## calcite-type gallium borate, [0001] axis strained uniaxially by -1.6%
PBEsol results
calculated band gap: 4.25 eV

## HgI₂Cl (P1)
HSE06+D3 results
calculated band gap: 2.92 eV

## SrBi₂S₆ (P3̄1m), [11̄00] axis strained uniaxially by +2%
LDA (VWN) results
calculated band gap: 0.00 eV

## HfMoC (P31m)
SCAN results
calculated band gap: 0.00 eV

## Ta5Co (Cmmm)
AM05 results
calculated band gap: 0.00 eV

## Ir₂CoNi (C2/m), [100] axis strained uniaxially by +1.5%
N12 results
calculated band gap: 0.00 eV

## Zr₂TaMo₃ (P2/m)
LAK results
calculated band gap: 0.00 eV

## LaB₂C₂ (I4/mcm)
r2SCAN results
calculated band gap: 0.00 eV

## PdAg₈ (I4/mmm)
HSE06 results
calculated band gap: 0.00 eV

## GaAl₃PAs₃ (Cm)
LDA results
calculated band gap: 1.36 eV

## Cu₅Ga (Cmmm), ε_biax = +1% in the (001) plane
HSE06 results
calculated band gap: 0.00 eV

## Pt3CuAl2 (P3m1), +1.2% biaxial strain in the (0001) plane
r2SCAN+D3(BJ)-ATM results
calculated band gap: 0.00 eV

## GaAl₂P₃ (I4̄m2)
SOGGA11-X results
remark: doubtful: the pseudopotential, basis or grid may have caused an error
calculated band gap: 4.04 eV

## RbF₂ (I4/mmm)
PBEsol results
calculated band gap: 0.00 eV

## Hg2WO4 (C2/c)
N12-SX results
calculated band gap: 2.93 eV

## ScInN2 (R-3m)
HSE06 results
calculated band gap: 3.06 eV

## Sr₃CaSe₄ (Cmmm)
evGW@r2SCAN results
calculated band gap: 4.04 eV

## MgCdS2 (R3m), +1.5% biaxial strain in the (0001) plane, other dimensions held
HSE06 results
calculated band gap: 2.89 eV

## PtAsTe (Pmn2₁)
HISS results
calculated band gap: 0.00 eV

## ScNiAs (F-43m)
EV93 results
calculated band gap: 0.55 eV

## LaRh2Zn3 (P6/mmm), +1% uniaxial strain along [1-100]
vdW-DF3-opt1 results
calculated band gap: 0.00 eV

## Rb₂TaNbO₆ (Amm2)
HSE06 results
calculated band gap: 3.47 eV

## Hg₂Mg₃S₃Te₂ (R3m)
HSE06 results
calculated band gap: 0.33 eV

## ScCuSe₂ (P4̄2₁m), lattice fixed to that of ScCuS₂
GW (G0W0 from r2SCAN) results
calculated band gap: 1.54 eV

## Ca₃NiAl₃Si₂ (P6̄2m)
HSE06 results
calculated band gap: 0.00 eV

## Sr3Ga3Ge2SbO14 (P321), +1.5% biaxial strain in the (0001) plane
PBEsol results
calculated band gap: 3.08 eV

## Zn₄S₂SeTe (Amm2)
HSE06 results
calculated band gap: 1.75 eV

## Ca3Al2As4 (C2/c)
HSE06 results
calculated band gap: 1.72 eV

## Ta₂IrPtCu₂Al₂ (P4̄m2)
WC results
calculated band gap: 0.00 eV

## In₂GaAlAs₄ (R3m)
SCAN results
calculated band gap: 0.23 eV

## SrPd₂Al (Pmmn)
r2SCAN results
calculated band gap: 0.00 eV

## Nb2Ru5Ir (Amm2), on the lattice of V2Ru5Ir
HSEsol results
calculated band gap: 0.00 eV